Calculated properties

* OH⁻ cleavage TS of the Ti-O bond of the TiO2 cluster model Ti(OH)3-OTi(OH)3 in aqueous solution, 6 further explicit waters, etchant at 1 mol/L, hydrolysis; at this point: Ti-O breaks: B3LYP-D4/C-PCM Ti–O_LG distance (LG: leaving group) 2.778 Å, unsigned wavenumber of the imaginary mode 64 cm⁻¹